We ran r²SCAN+rVV10 on an As interstitial defect in orthorhombic GeSe (remark: this charge state isn't settled) and found that its distance between As and its nearest neighbor Ge in the +1 charge state is 2.49 angstrom and its distance between As and its nearest neighbor Se in the -1 charge state is 2.30 angstrom.